* chromium interstitial in amorphous InGaZnO$_{4}$, charge state q = +3, arithmetic mean over cells: DD-PBE0 on r²SCAN geometries (remark: not checked against measurements; a learned potential made the glass) ΔE‡ for 10 Å migration from the lowest-energy site 3.29 eV
* aqueous cleavage of the Si-O bond of Si(OH)3-OAs(OH)2 (a cluster model of arsenic-doped oxide) by OH⁻ with N(CH3)4⁺, associative mechanism, not the lowest pathway located, 3 additional explicit waters, preformed etchant complex at 1 mol/L: LC-ωPBE-D3(BJ)/SMD//B3LYP-D4 (remark: this method missed its lab check) ΔG‡ at 25 °C (maximum rise in G from the reactants or any prior minimum) 55.6 kJ mol⁻¹
* Mo diffusion along the coincidence interface of Ru(0001) with Si-terminated 3C-SiC(111), domain-matched at 4:3 surface unit cells, 30° twist, SiC carrying strains of 1.4% and 1.4%: RPBE (remark: the same calculation in r2SCAN missed its lab check; an idealized interface) activation energy for diffusion along [2$\bar{1}$$\bar{1}$0] (including any defect formation energy) 4.15 eV, activation energy for diffusion along [01$\bar{1}$0] (including any defect formation energy) 4.15 eV, activation energy in the easiest direction minus the bulk value -0.75 eV, activation energy in the easiest direction minus the bulk value, plus the segregation energy -1.12 eV
* 4H-SiC [P63mc], Be on Si's site next to F on C's site, 4H polytype, charge +1, on the C site with 4 Si at 1.89 Å and the Si site with 4 C at 1.89 to 1.90 Å, atom: F with 2 Si at 1.91 to 1.92 Å, part of the defect: r²SCAN net Bader charge on F in the ground state -0.94 e
* dissociation of adsorbed Si$_{2}$H$_{6}$ into adsorbed SiH$_{3}$SiH$_{2}$ and H on the Cl-covered, Si-terminated NiSi$_{2}$(111) surface (9.5 Cl nm⁻²), A = 1.15 nm²: rev-vdW-DF2 (remark: this method missed its lab check on clean surfaces' barriers; the surface itself rearranges; the layer rearranges into a higher form than its reference, and a lower one may exist) reaction barrier measured from the adsorbed reactant 1.56 eV, activation energy of the reverse reaction from the separately adsorbed products 0.97 eV, apparent activation energy relative to the gas-phase reactant 1.30 eV
* amorphous In-Ga-Zn oxide (In:Ga:Zn = 2:3:1), O atom (bonded to 1 In and 2 Ga; 2.69 Å from the defect) at an O vacancy holding two H (charge 0; as two H on metals; the missing O was bonded to 1 In, 2 Ga and 1 Zn; nearest metals Ga at 2.0 Å, Ga at 2.2 Å, In at 2.3 Å, Zn at 2.8 Å and Ga at 3.4 Å): LAK on r²SCAN geometries (remark: such values missed their lab check; a learned potential made the glass) ¹⁷O QCC (C_Q) 4.73 MHz
* β-Si$_{3}$N$_{4}$(0001) covered with NH$_{2}$ (6.0 nm⁻²) and NH (6.0 nm⁻²), band of the rock of CH3 bonded to N (mixed with the antisymmetric deformation of CH3 bonded to N; the highest in wavenumber of 3 such; 2 modes per cell) at the reacting site before the step N-Hf(NH2)(NMe2)2* + NH3 → N-Hf(NH2)2(NMe2)* + HNMe2 (earlier: Hf(NMe2)4 binds at N-H and loses NMe2 as HNMe2, then NH3 replaces the grafted group's NMe2 with NH2, releasing HNMe2), simulation cell of 1.5 nm²: GGA-PBEsol (remark: not checked against measurements; rough, from few k-points) I$_{IR}$ per cell (in-plane, x + y) 78 km/mol
* solid Ga(C8H11N2)2(Me) (C8H11N2 has SMILES CC(C)N=Cc1ccc[n-]1), hypothetical molecular crystal built by substitution into the Al analogue's structure, P21/c, 8 f.u. per primitive cell: rev-vdW-DF2 density ρ 1.341 g cm⁻³, lattice parameter (unique axis) 9.285 Å
* sapphire (aluminum(III) oxide), Ge at the Al position next to Ga at the Al position, charge 0, spin 1/2, about C3 symmetry, nucleus: Al with 6 O at 1.84 to 1.98 Å, 3.59 Å from the atom with the most spin, mean of 3 alike: HSE (remark: this charge is never the stable one; the isotropic part lacks core polarization) isotropic component of the aluminum-27 hyperfine interaction 6.64 MHz, ²⁷Al dipolar hyperfine coupling b (A$_{∥}$ = a$_{iso}$ + 2b) 0.62 MHz
* bare TiN(100), C atom (bonded to 3 F, and to Ti of the surface) of intact adsorbed CF3, coverage 0.86 per nm²: RPBE ΔSCF on r²SCAN+rVV10 geometries (remark: not checked against measurements) work-function-corrected C 1s binding energy shift vs. C with 4 bonded H neighbours in CH$_{4}$ vapour (Φ of the adsorbate-free surface added) 1.14 eV
* amorphous In2O3, O atom (bonded to 4 In; 3.33 Å from the defect) at an O vacancy (charge 0; the missing O was bonded to 4 In; nearest metals In at 1.7 Å, In at 2.2 Å, In at 2.3 Å, In at 2.6 Å and In at 3.8 Å): HSE06 on r²SCAN geometries (remark: such values missed their lab check; a learned potential made the glass; it may ionize in a larger cell; includes a lasting rearrangement of the glass) ¹⁷O QCC (C_Q) 1.82 MHz
* hafnium(IV) oxide [Pca2$_{1}$], C at the O position next to C at the O position, charge -1, at a 4-fold site of O, C1 symmetry, local vibrational mode: the highest of 2, mainly a stretch of C-C: HSE06 at r²SCAN's lattice (remark: its lab check passed, but had no case like this) vibrational frequency in the harmonic approximation 1087 1/cm